Calculated properties

TPSS gives WTeO6 (Cmmm) (remark: doubtful: it includes the strain energy of another functional's geometry) a formation energy per atom of -1.4 eV atom⁻¹.

AM05 predicts that Cd2LaAuTe4 (P2/m) (remark: doubtful: it includes the strain energy of another functional's geometry) has a formation energy per atom of -0.4 eV atom⁻¹.

DFT-HSE06 gives Au3 V1 (Pm-3m, no. 221) a formation energy per atom of -0.1 eV atom⁻¹.

MACE-MPA-0 (machine-learned potential) predicts that BaVNiP2 (I-4m2) has a formation energy per atom of -0.9 eV atom⁻¹.